Crystal & Space group & Functional & Formation energy [eV/atom] \\
\hline
Ac4Sb3 & I-43d & DFT-r2SCAN & -1.2 \\